DFT results

When the (3-1-21) TiNb3O6 surface [R-3, #148] is calculated with r2SCAN+U, the γ_surf is 1.15 J m⁻².